DFT results

r2SCAN+rVV10 run on WRe2I9 (P2_1/m) finished: shear modulus = 9 GPa, modulus of elasticity = 23 GPa
r2SCAN+rVV10 run on Li2CdTe2 (P3m1) finished: ρ_calc = 4.85 g/cm^3, ΔE vs. competing phases = 31 meV atom⁻¹, E_coh = 2.80 eV/atom
r2SCAN+rVV10 run on ordered TlAlW1.5Mo0.5O8 (P3m1) finished: E_form = -2.34 eV/atom
mBJ run on Li10Lu10O19 (C2) finished: theoretical Eg (mBJ) = 3.37 eV